1. periclase (MgO), Pt<sub>Mg</sub> center, charge 0, spin 1, about Oh symmetry, nucleus: Mg with 6 O at 2.02 to 2.11 Å, 4.25 Å from the atom with the most spin, mean of 6 alike: PBEsol on HSE06 geometries (remark: the isotropic part lacks core polarization) A<sub>iso</sub>(²⁵Mg) -2.92 MHz, anisotropic ²⁵Mg hyperfine coupling constant b (A∥ = a + 2b) -0.28 MHz